DFT results

| compound | space group | system | functional | remark | result | measured |
|---|---|---|---|---|---|---|
| MgZnIn2 | R-3m, No. 166 | - | v2-sregTM | doubtful | mean Fermi speed 11.35 10⁵ m/s | - |
| Hf2GaC | R3m, No. 160 | - | DFT (r2SCAN) | - | mean Fermi speed 6.427 10⁵ m/s | - |
| mercury telluride | P63/mmc, No. 194 | pressure: 0.5 GPa | optPBE-vdW | doubtful | mean Fermi speed 2.580 10⁵ m/s | - |
| TiMoRu2 | P4/mmm, No. 123 | -1.6% biaxial strain parallel to (100) | DFT-LDA | - | mean Fermi speed 4.076 10⁵ m/s | - |
| CsCl-type IrAl | - | - | DFT-LDA | doubtful | mean Fermi speed 3.966 10⁵ m/s | - |
| AgInSeTe | R3m | +2.4% biaxial strain in the (0001) plane, other dimensions held | hybrid DFT (HSE06) | doubtful | mean Fermi speed 3.905 10⁵ m/s | - |
| B2 iron monosilicide | - | under uniaxial strain of -1.5% in the [001] direction | DFT (PBEsol) | doubtful | mean Fermi speed 1.680 10⁵ m/s | - |
| Mo2NiCo | P4/mmm, No. 123 | in the unit cell of Mo2RhCo | vdW-DF-cx | doubtful | mean Fermi speed 3.106 10⁵ m/s | - |
| CsDyO2 | R-3m | - | DFT (PBEsol) | - | mean Fermi speed 0.450 10⁵ m/s; spin polarization near E_F -99.99 %; maximum spin magnetic moment on a single atom 4.806 μB | - |
| alpha-tantalum hemicarbide | P-3m1, No. 164 | - | AM05 | doubtful | mean Fermi speed 4.104 10⁵ m/s | - |
| L12 Cu3Ag | Pm-3m | - | DFT (r2SCAN) | doubtful | mean Fermi speed 9.016 10⁵ m/s | - |
| MnTe | P63/mmc | +1% biaxial strain in the (0001) plane | DFT (PBEsol) | - | mean Fermi speed 3.074 10⁵ m/s; maximum spin magnetic moment on a single atom 3.776 μB; energy difference ΔE with respect to the unstrained lattice 0.852 meV per atom; direction-averaged in-plane stress σ_ip (positive for tension) 0.719 GPa | unstrained MnTe (NiAs type, P63/mmc): ordered moment = 5 μB (for Mn) |
| WCu3 | Fm-3m, No. 225 | -1.2% biaxial strain parallel to (001) | r2SCAN-L | - | mean Fermi speed 3.366 10⁵ m/s; energy difference ΔE with respect to the unstrained lattice 0.607 meV per atom; direction-averaged in-plane stress σ_ip (positive for tension) -0.172 GPa | - |
| ZrIr2Co | P4/mmm | -2.4% biaxial strain in the (100) plane | DFT (PBEsol) | - | mean Fermi speed 4.114 10⁵ m/s; energy difference ΔE with respect to the unstrained lattice 23.53 meV per atom; direction-averaged in-plane stress σ_ip (positive for tension) -11.07 GPa | - |
| CsCl-type cobalt monosilicide | - | under uniaxial strain of +1.6% in the [001] direction | DFT (r2SCAN) | - | mean Fermi speed 2.693 10⁵ m/s; spin polarization near E_F -62.13 %; maximum spin magnetic moment on a single atom 0.936 μB; energy difference ΔE with respect to the unstrained lattice 2.041 meV per atom; σ (uniaxial, tension positive) 3.395 GPa | - |
| Ti2CrAg | P4/mmm, No. 123 | in the unit cell of Zr2CrAg | vdW-DF3-opt2 | doubtful | mean Fermi speed 2.548 10⁵ m/s | - |